compound, symmetry, theory, result
Na2SeS, P-6m2, HSE, calculated bandgap 1.77 eV
ZnIr2Sr, R-3m, r²SCAN, nearest-neighbour Ir–Zn distance 2.55 angstrom; nearest-neighbour Sr–Ir distance 2.88 angstrom
Ti8C4O3N, R-3m, r²SCAN, interband imaginary permittivity ε″ at 0.5 eV 60; interband imaginary permittivity ε″ at 0.75 eV 18; interband imaginary permittivity ε″ at 1 eV 6.9; interband imaginary permittivity ε″ at 1.25 eV 8.7; interband imaginary permittivity ε″ at 1.5 eV 9.9; interband imaginary permittivity ε″ at 2 eV 8.3
CoFe14Si, Cmmm, r²SCAN, principal component of the electric field gradient at the cobalt site 5.95 ×10²¹ V/m²; η_Q(Co) 0.14; absolute value of the nuclear quadrupole coupling constant of cobalt 60.4 MHz; highest Co NQR frequency 12.9 MHz; principal component of the electric field gradient at the silicon site 0.70 ×10²¹ V/m²; η_Q(Si) 0.34